Computed values

When the dissociative attachment of a free electron to Co(O)H (gas phase, products CoO⁻ and H) is calculated with r²SCAN-D4//ωB97X-D3(BJ) (remark: not checked against measurements; a ground state's spin is unsure), the thermodynamic energy threshold E$_{thr}$ at 0 K is 0.96 eV.
When the gas-phase dissociative ionization e⁻ + TiCpMe2 → TiMe2 + Cp⁺ + 2 e⁻ is calculated with PBE0-D3(BJ)//ωB97X-D3(BJ) (remark: not checked against measurements), the thermodynamic energy threshold E$_{thr}$ at 0 K is 12.28 eV.
We ran PBE0-D3(BJ)//ωB97X-D3(BJ) on gas-phase dissociative attachment (e + Si(SiCl$_3$)Cl → SiCl$_3$⁻ + SiCl) (remark: not checked against measurements) and found that its thermodynamic energy threshold E$_{thr}$ at 0 K is -0.31 eV.
When the gas-phase dissociative ionization e⁻ + c-C5HF7 → C5HF6 (SMILES F[C]1C(F)=CC(F)(F)C1(F)F) + F⁺ + 2 e⁻ (parent molecule: 1,3,3,4,4,5,5-heptafluorocyclopentene) is calculated with ωB97M-V//ωB97X-D3(BJ), the thermodynamic energy threshold E$_{thr}$ at 0 K is 21.93 eV.